Q: What does r²SCAN give for ZrTaW2Si2 (Fmm2)?
A: The lowest q = 0 optical phonon frequency ν_opt (minus sign if imaginary) is 87.42 cm-1.

Task: estimate the PBEsol result for hexagonal SrAg₂Sn₃ (P6/mmm).
Answer: lowest q = 0 optical phonon frequency ν_opt (minus sign if imaginary) 12.77 cm-1

Task: estimate the LDA result for wurtzite BeO (P63mc) (+2% biaxial strain in the (10-10) plane, other dimensions held).
Answer: lowest q = 0 optical phonon frequency ν_opt (minus sign if imaginary) 324.6 cm-1, mean clamped-ion dielectric constant 3.112 and isotropically averaged refractive index n(λ → ∞) 1.764
In experiments on unstrained BeO (P63mc), the electronic permittivity is 2.9 (square of refractive index). In experiments on unstrained BeO (hexagonal, P63mc), the refractive index is 1.719 (293 K).

Q: What does rVV10 give for triclinic ordered HfS₀.₅Se₁.₅ (P1̄) (on the lattice of Ti2SSe3)?
A: The lowest q = 0 optical phonon frequency ν_opt (minus sign if imaginary) is 56.59 cm-1.

Task: estimate the PBEsol result for trigonal B₂Al₄P₅As (P3m1).
Answer: lowest q = 0 optical phonon frequency ν_opt (minus sign if imaginary) 55.38 cm-1

Task: estimate the HSE06 result for tetragonal MoO₂.
Answer: lowest q = 0 optical phonon frequency ν_opt (minus sign if imaginary) 172.0 cm-1

Q: What does r²SCAN give for tetragonal PtCu₂Zn₃ (P4/mmm)?
A: The lowest q = 0 optical phonon frequency ν_opt (minus sign if imaginary) is 80.88 cm-1.

Q: What does SevenNet-0 (machine-learned potential) give for cubic TiCu₂Zn (F4̄3m)?
A: The lowest q = 0 optical phonon frequency ν_opt (minus sign if imaginary) is 127.0 cm-1.

Q: What does PBEsol give for monoclinic Sr₂CrNbO₆ (C2/m) (+3% uniaxial strain along [010]) (remark: not the ground state)?
A: The lowest q = 0 optical phonon frequency ν_opt (minus sign if imaginary) is -52.35 cm-1.

Task: estimate the PBEsol result for rhombohedral GaAl₂BP₄ (R3m) (on the lattice of GaAl2BAs4).
Answer: lowest q = 0 optical phonon frequency ν_opt (minus sign if imaginary) 78.80 cm-1

Q: What does PBEsol give for orthorhombic ordered Mg₀.₅Cd₀.₅Se (Pmc2₁)?
A: The lowest q = 0 optical phonon frequency ν_opt (minus sign if imaginary) is 34.61 cm-1, the mean phonon thermal conductivity κph at a temperature of 300 K is 5.002 W/mK and the κl,avg (300 K, no isotope scattering) is 5.130 W/mK.

Q: What does PBEsol give for Mg2Cd3SSe4 (R3m) (+1.5% biaxial strain in the (0001) plane, other dimensions held)?
A: The lowest q = 0 optical phonon frequency ν_opt (minus sign if imaginary) is 26.00 cm-1.